{"formula": "OsRuP4 (110) surface", "sg": "P2/m", "case": "5.0-Å-thick slab", "xc": "HSEsol+SOC", "computed smallest direct gap [eV]": 0.933}